Calculated properties

DFT (PBE) gives RhTi2Zn5 in I4/mmm, no. 139 (remark: doubtful: it includes the strain energy of another functional's geometry) an energy of mixing from TiRh3 and TiZn3 in the Pm-3m structure of 13.45 meV/atom. PET-OMAD-S (machine-learned potential) gives Rh3Ti2Zn3 in Fmmm, no. 69 (remark: doubtful: the cell and its end members may not have kept one structure) an energy of mixing from TiRh3 and TiZn3 in the Pm-3m structure of -109.1 meV/atom.